Simulation summary

Formula & Symmetry & Theory & Result \\
\hline
rhombohedral HfZr3C3N & R3m, no. 160 & r²SCAN & electrons per atom (filled shells, N 2p) 4.2; band centre from the Fermi level (filled shells, N 2p) -4.60 eV \\
tetragonal BaGa2Al2 & P4/nmm, no. 129 & r²SCAN & electrons per atom (filled shells, Al 3p) 2.2; band centre from the Fermi level (filled shells, Al 3p) -3.40 eV \\
triclinic C19H18N2O & P-1, no. 2 & r²SCAN+rVV10 & electrons per atom (filled shells, C 2p) 2.8; band centre from the valence band top (filled shells, C 2p) -5.14 eV; electrons per atom (filled shells, H 1s) 0.7; band centre from the valence band top (filled shells, H 1s) -5.83 eV; electrons per atom (filled shells, O 2p) 4.4; band centre from the valence band top (filled shells, O 2p) -4.95 eV \\
monoclinic Na3TlPa2Te6 & C2/m, no. 12 & r²SCAN+rVV10 & electrons per atom (filled shells, Te 5s) 1.7; band centre from the valence band top (filled shells, Te 5s) -10.75 eV; electrons per atom (filled shells, Te 5p) 4.6; band centre from the valence band top (filled shells, Te 5p) -2.30 eV \\
PdTeSe3 & P-1 & r²SCAN+rVV10 & electrons per atom (filled shells, Pd 4d) 8.9; band centre from the valence band top (filled shells, Pd 4d) -3.56 eV; electrons per atom (filled shells, Te 5s) 1.9; band centre from the valence band top (filled shells, Te 5s) -10.99 eV; electrons per atom (filled shells, Te 5p) 3.8; band centre from the valence band top (filled shells, Te 5p) -2.75 eV \\
monoclinic Pt3AuB & C2/m, no. 12 & r²SCAN & electrons per atom (filled shells, Pt 5d) 8.9; band centre from the Fermi level (filled shells, Pt 5d) -3.56 eV; electrons per atom (filled shells, Au 5d) 9.7; band centre from the Fermi level (filled shells, Au 5d) -3.95 eV; electrons per atom (filled shells, B 2p) 2.4; band centre from the Fermi level (filled shells, B 2p) -5.59 eV \\
tetragonal FeRh4Zn2In & P4/mmm, no. 123 & r²SCAN & electrons per atom (filled shells, In 5s) 1.2; band centre from the Fermi level (filled shells, In 5s) -6.55 eV; electrons per atom (filled shells, In 5p) 2.4; band centre from the Fermi level (filled shells, In 5p) -3.76 eV \\
orthorhombic CuGeO3 & Pmma, no. 51 & r²SCAN+U+rVV10 & electrons per atom (filled shells, O 2p) 5.1; band centre from the valence band top (filled shells, O 2p) -3.29 eV \\
orthorhombic Sc2PtSb & Amm2, no. 38 & r²SCAN & electrons per atom (filled shells, Sc 3d) 1.8; band centre from the Fermi level (filled shells, Sc 3d) -2.48 eV; electrons per atom (filled shells, Pt 5d) 9.0; band centre from the Fermi level (filled shells, Pt 5d) -3.70 eV; electrons per atom (filled shells, Sb 5s) 1.6; band centre from the Fermi level (filled shells, Sb 5s) -10.44 eV \\
trigonal Bi4AuTe7 & P-3m1, no. 164 & r²SCAN+rVV10 & electrons per atom (filled shells, Bi 6s) 1.9; band centre from the Fermi level (filled shells, Bi 6s) -11.00 eV; electrons per atom (filled shells, Bi 6p) 2.7; electrons per atom (filled shells, Au 5d) 9.7; band centre from the Fermi level (filled shells, Au 5d) -4.05 eV; electrons per atom (filled shells, Te 5s) 1.9 \\
Cs3KCa2F9 & P-3m1 & r²SCAN & electrons per atom (filled shells, Cs 5p) 5.9; band centre from the Fermi level (filled shells, Cs 5p) -4.59 eV; electrons per atom (filled shells, K 3p) 6.0; band centre from the Fermi level (filled shells, K 3p) -8.87 eV; electrons per atom (filled shells, F 2p) 5.7; band centre from the Fermi level (filled shells, F 2p) -0.68 eV \\
rhombohedral La4Zn3Sn & R-3m, no. 166 & r²SCAN & electrons per atom (filled shells, Sn 5s) 1.4; band centre from the Fermi level (filled shells, Sn 5s) -7.18 eV; electrons per atom (filled shells, Sn 5p) 2.9; band centre from the Fermi level (filled shells, Sn 5p) -1.75 eV \\
triclinic C15H14BrNO4 & P1, no. 1 & r²SCAN+rVV10 & electrons per atom (filled shells, N 2p) 3.3; band centre from the valence band top (filled shells, N 2p) -4.62 eV; electrons per atom (filled shells, Br 4p) 5.1; band centre from the valence band top (filled shells, Br 4p) -1.65 eV \\
orthorhombic CaCu & Pnma, no. 62 & r²SCAN & electrons per atom (filled shells, Cu 3d) 9.9; band centre from the Fermi level (filled shells, Cu 3d) -3.03 eV \\
monoclinic Ba6Ga2O & P21/c, no. 14 & r²SCAN & electrons per atom (filled shells, Ba 5p) 5.9; band centre from the Fermi level (filled shells, Ba 5p) -14.18 eV; electrons per atom (filled shells, Ga 4s) 1.7; band centre from the Fermi level (filled shells, Ga 4s) -5.25 eV; electrons per atom (filled shells, Ga 4p) 3.3; band centre from the Fermi level (filled shells, Ga 4p) -0.58 eV \\
monoclinic HfTi2Ni3PdAs4 & Pm, no. 6 & r²SCAN & electrons per atom (filled shells, Hf 5d) 3.2; band centre from the Fermi level (filled shells, Hf 5d) -3.37 eV; electrons per atom (filled shells, Ti 3d) 2.9; band centre from the Fermi level (filled shells, Ti 3d) -2.33 eV; electrons per atom (filled shells, Ni 3d) 8.9; band centre from the Fermi level (filled shells, Ni 3d) -2.30 eV \\
tetragonal MnFeN2 & I-42d, no. 122 & r²SCAN & electrons per atom (filled shells, Mn 3d) 5.2; band centre from the Fermi level (filled shells, Mn 3d) -3.48 eV; electrons per atom (filled shells, Fe 3d) 6.1; band centre from the Fermi level (filled shells, Fe 3d) -3.74 eV; electrons per atom (filled shells, N 2p) 4.3; band centre from the Fermi level (filled shells, N 2p) -4.72 eV \\
rhombohedral ScTaNi2Sn2 & R3m, no. 160 & r²SCAN & electrons per atom (filled shells, Sc 3d) 1.9; band centre from the valence band top (filled shells, Sc 3d) -1.82 eV; electrons per atom (filled shells, Ta 5d) 4.0; band centre from the valence band top (filled shells, Ta 5d) -2.33 eV; electrons per atom (filled shells, Ni 3d) 8.8; band centre from the valence band top (filled shells, Ni 3d) -2.28 eV \\
kesterite Ag2ZnSnTe4 & - & r²SCAN+rVV10 & electrons per atom (filled shells, Ag 4d) 9.9; band centre from the valence band top (filled shells, Ag 4d) -3.99 eV; electrons per atom (filled shells, Zn 3d) 10; band centre from the valence band top (filled shells, Zn 3d) -7.23 eV; electrons per atom (filled shells, Sn 5s) 1.4; band centre from the valence band top (filled shells, Sn 5s) -8.29 eV \\
trigonal PbCoOsO6 & P312, no. 149 & r²SCAN+U & electrons per atom (filled shells, Pb 6s) 1.8; band centre from the valence band top (filled shells, Pb 6s) -6.06 eV; electrons per atom (filled shells, Pb 6p) 0.8; band centre from the valence band top (filled shells, Pb 6p) -4.49 eV; electrons per atom (filled shells, Co 3d) 7.1; band centre from the valence band top (filled shells, Co 3d) -2.89 eV \\
orthorhombic Ca6GaSi2 & Immm, no. 71 & r²SCAN & electrons per atom (filled shells, Ga 4s) 1.7; band centre from the Fermi level (filled shells, Ga 4s) -5.35 eV; electrons per atom (filled shells, Ga 4p) 3.5; band centre from the Fermi level (filled shells, Ga 4p) -0.85 eV; electrons per atom (filled shells, Si 3p) 4.0; band centre from the Fermi level (filled shells, Si 3p) -1.69 eV \\
triclinic Ta3WMn8 & P1, no. 1 & r²SCAN & electrons per atom (filled shells, Ta 5d) 4.1; band centre from the Fermi level (filled shells, Ta 5d) -2.28 eV; electrons per atom (filled shells, W 5d) 5.1; band centre from the Fermi level (filled shells, W 5d) -2.27 eV; electrons per atom (filled shells, Mn 3d) 5.7; band centre from the Fermi level (filled shells, Mn 3d) -2.72 eV \\
cubic Dy6Zn23 & Fm-3m, no. 225 & r²SCAN & electrons per atom (filled shells, Dy 5d) 2.9; band centre from the Fermi level (filled shells, Dy 5d) -2.04 eV; electrons per atom (filled shells, Zn 3d) 10; band centre from the Fermi level (filled shells, Zn 3d) -7.67 eV \\
tetragonal CaScSn & P4/nmm, no. 129 & r²SCAN & electrons per atom (filled shells, Sc 3d) 1.8; band centre from the Fermi level (filled shells, Sc 3d) -1.33 eV; electrons per atom (filled shells, Sn 5s) 1.6; band centre from the Fermi level (filled shells, Sn 5s) -7.32 eV; electrons per atom (filled shells, Sn 5p) 4.0; band centre from the Fermi level (filled shells, Sn 5p) -1.84 eV \\